{"compound": "silicon-rich amorphous SiN:H network in which H makes up 13% of the atoms (Si52N56H16 cell)", "system": "reaction Si-N + H2 → Si-H + H-N of one molecule with one Si-N bond, at one 1.79 Å bond picked for a low product, with the attacked Si bonded to 3 N and 1 Si, and the leaving N to 3 Si at angles of 111° and 128° to the bond, with the molecule beside it, before it reacts", "method": "r2SCAN+rVV10", "remark": "the glass is a bond-switching model", "attacked-Si Bader charge [e]": 1.92, "Bader charge q(N) of the leaving atom [e]": -2.28, "QTAIM charge of the molecule's attacking H atom [e]": -0.04, "partial charge (Bader) on the transferred H [e]": 0.02}
{"compound": "Ge–H bond-breaking reaction between the HF2⁻ anion and the Ge model cluster GeH(GeH3)2-H with water as solvent", "system": "no further explicit waters, etchant at 1 mol/L, direct path with no adduct", "method": "B3LYP-D4/C-PCM", "remark": "this method missed its lab check; with so few waters the separated reactants lie too high, so the etchant seems too reactive; ωB97M-V's barriers for Ge and SiGe are far above those from measured etch rates", "Gibbs free energy increase at 25 °C between the two points that define the ωB97M-V barrier [kJ/mol]": 126.0}
{"compound": "bare W(110)", "system": "O atom (bonded to C, and to 2 W of the surface) of intact adsorbed HCOOH, coverage 0.88 per nm²", "method": "r2SCAN ΔSCF on r2SCAN+rVV10 geometries", "remark": "not checked against measurements", "chemical shift of the oxygen 1s binding energy relative to oxygen bonded to carbon in HCOOH vapour, corrected by adding the work function of the adsorbate-free surface [eV]": -2.37, "initial-state contribution to the O 1s core-level shift relative to O bonded to C in gas-phase HCOOH, with the work function of the adsorbate-free surface added [eV]": 2.00, "final-state term of ΔBE(O 1s) vs. O bonded to C in gas-phase HCOOH, after adding the work function Φ of the adsorbate-free surface [eV]": -4.37}
{"compound": "amorphous In-Ga oxide (In:Ga = 3:1)", "system": "O atom (bonded to 3 In and 1 Ga; 2.96 Å from the defect) at an O vacancy (charge +2; the missing O was bonded to 1 In and 2 Ga; nearest metals Ga at 2.0 Å, Ga at 2.1 Å, In at 2.2 Å, Ga at 3.2 Å and In at 3.2 Å)", "method": "HSE06 on r2SCAN geometries", "remark": "such values missed their lab check; a learned potential made the glass; the sign means little, as η is near 1", "nuclear quadrupole coupling constant C_Q of ¹⁷O [MHz]": -2.66}
{"compound": "polar orthorhombic (space group No. 29) Hf0.5Zr0.5O2 with Ge on 3.12% of cation sites and uncompensated V_O on 1.56% of the O sublattice", "system": "σ = 0, one Zr16Hf15GeO63 SQS supercell, coherent polarization reversal with polar/spacer layer exchange", "method": "r2SCAN meta-GGA", "remark": "not checked against measurements; another path to the same state is lower", "polarization switching barrier [meV per formula unit]": 73.0}
{"compound": "tetragonal NbAl3", "space_group": "I4/mmm", "system": "(213) surface, outer planes as cut: Nb/Al/Al/Al at depths of 0.0/0.4/0.7/1.1 Å, axes: 3.8 × 3.8 × 8.6 Å", "method": "RPBE//rev-vdW-DF2", "remark": "not checked against measurements", "γ_surf (at mid-range chemical potentials) [J/m²]": 2.24}
{"compound": "amorphous SiO2 film surface with an areal OH density of 4.1/nm²", "system": "bis(cyclopentadienyl)cobalt adsorbed on a full inhibitor layer of acetic acid (bound by AcOH + OH* → C2H3O2* + H2O; 3.4 per nm²), less one molecule per cell,, 1.45 nm² supercell", "method": "transition-state theory on optB88-vdW//r2SCAN+rVV10", "remark": "not checked against measurements; one patch of a glass that a learned potential made; the slab has a lower form; with estimated vibrations", "Ea(molecular desorption, 250 °C) in the Arrhenius rate law [eV]": 0.72, "log10(k_des/s⁻¹) for molecular desorption at 150 °C": 7.5, "log10(k_des/s⁻¹) for molecular desorption at 250 °C": 9.2, "log10(k_des/s⁻¹) for molecular desorption at 350 °C": 10.3}
{"compound": "Cu2O(100) with a bridging OH density of 5.6 nm⁻², as a model of the native oxide on Cu", "system": "reaction O-[C4H12NSi]* + Ru(EtCp)2 → O-Ru(EtCp)* + [C4H12NSi]EtCp (Ru(EtCp)2 = bis(ethylcyclopentadienyl)ruthenium) at a full inhibitor layer of bis(dimethylamino)dimethylsilane (bound by SiMe2(NMe2)2 + H* → SiC4H12N* + C2H7N; 1.4 per nm²), 1.43 nm² supercell", "method": "rev-vdW-DF2//r2SCAN+rVV10", "remark": "not checked against measurements; from a constrained structure, not a true saddle", "TS energy relative to separated reactants [eV]": 3.70, "surface reaction barrier starting from the adsorbed state [eV]": 4.39}
{"compound": "the gas-phase ion-pair formation e⁻ + AlCl(OMe) → AlCl⁻ + OCH3⁺ (rearranged) + e⁻", "method": "ωB97M-V//ωB97X-D3(BJ)", "remark": "not checked against measurements", "thermodynamic threshold (T = 0 K) [eV]": 9.74}
{"compound": "an isolated pair of neutral S and Au atoms", "system": "lowest electronic state found, relative to the separate atoms", "method": "scalar-relativistic CCSD(T)", "remark": "not checked against measurements", "two-body interaction energy at 1.6 Å separation [eV]": 5.321, "two-body interaction energy at 1.8 Å separation [eV]": -0.188, "two-body interaction energy at 2 Å separation [eV]": -2.094}
{"compound": "the gas-phase dissociative electron attachment e⁻ + Rh(iPr-amd) → Rh⁻ + iPr-amd", "system": "iPr-amd: N,N'-diisopropylacetamidinato", "method": "PBE0-D3(BJ)//ωB97X-D3(BJ)", "remark": "not checked against measurements; a ground state's spin is unsure; an atom's spin-orbit lowering may be too small", "thermodynamic threshold (T = 0 K) [eV]": 1.98}
{"compound": "bare TiN(100) slab", "system": "tricarbonyl(trimethylenemethane)ruthenium adsorbed on a full inhibitor layer of pyridine (bound by pyridine → C5H4N* + ½ H2; 4.5 per nm²), 1.78 nm² supercell", "method": "transition-state theory on optB88-vdW//r2SCAN+rVV10", "remark": "not checked against measurements; its electronic state is in doubt; with estimated vibrations", "log10(k_des/s⁻¹) for molecular desorption at 150 °C": 12.5}